## antiperovskite Mn4N (space group Pm-3m)
PBEsol results
remark: doubtful: it includes the strain energy of another functional's geometry
energy of formation: -0.21 eV/atom
measured: formation enthalpy = -30 kcal/mol (298 K)